Simulation summary

breaking of the In-N bond in [In(OH)3-NH2]⁻ (a model cluster for InN under alkaline conditions) by HF in aqueous solution, 3 further explicit waters, etchant at 1 mol/L, a path on which the metal first binds the new group by LC-ωPBE-D3(BJ)/SMD//B3LYP-D4 (remark: this method missed its lab check; the change with temperature is unreliable; the metal has fewer neighbors than in many solids, so may react far more easily than its film; the metal may hold too few waters; ωB97M-V's barriers on metals are below measured ones) => common logarithm of the transition-state theory (TST) rate per bond per second in 1 molar etchant at 80 °C 7.1
S adsorbed on free-standing single-layer 2H-MoSe2 by rev-vdW-DF2 (remark: not checked against measurements) => binding energy of the free neutral atom to the sheet (positive if bound) 1.87 eV
[GaCl3(OH)]⁻ in aqueous solution, tetrahedral, singlet by B3LYP-D4/C-PCM with no outer waters => r(O–H) for the most positive H 0.970 angstrom, zero-point vibrational energy 42.4 kJ mol⁻¹, coordination number of gallium 4
proton-transfer transition state of the gas-phase ligand exchange Rh(CH2CHCH2)3 + (CH3)3CNH2 → Rh((CH3)3CNH)(CH2CHCH2)2 + CH3CHCH2, singlet path by ωB97X-D3(BJ) => imaginary-mode wavenumber (magnitude) 1111 cm-1, Hirshfeld charge of the first reactant fragment 0.07 e